Calculated properties

When the F-43m InP host with lead incorporated at 3.12% of the indium lattice positions (6.1×10²⁰ cm⁻³) (periodic impurity array (q = 0), undoped r2SCAN+rVV10 latt. params., w/o SOC) is calculated with TASK on r2SCAN geometries (remark: not checked against measurements), the computed bandgap of the undoped material is 1.814 eV and the computed Eg between filled and empty bands (doped supercell, sampled k-points) is 0.018 eV.